Simulation summary

PET-OMAD-S (machine-learned potential) run on TaW2MoP4 (Cm), biaxially strained by +1.6% in the (001) plane, cell otherwise fixed finished: energy relative to the unstrained cell = 12.36 meV/atom, mean in-plane stress, positive in tension = 8.258 GPa